Crystal, Symmetry, Case, Theory, Remark, Result
TiHf2TaSe8, P2/m, "niobium replacing hafnium (Nb_Hf) (site 1 of 2), 1 of 4 replaced", optB88-vdW, doubtful: it includes the strain energy of another functional's geometry, substitution energy 1.80 eV
BaB2PbO6, R-3, "nitrogen replacing oxygen (N_O), 1 of 24 replaced", HSE06 hybrid DFT, -, calculated widest gap near the Fermi level 3.049 eV; calculated gap between filled and empty levels 3.049 eV; net spin moment of the cell 1 μB; largest spin moment on one atom 0.528 μB